At the DFT (PBEsol) level, a silver atom occupying a silicon lattice site (AgSi) in Ti5Si3 (P6_3/mcm) (1-in-12 replacement) shows a substitutional energy of 2.96 eV.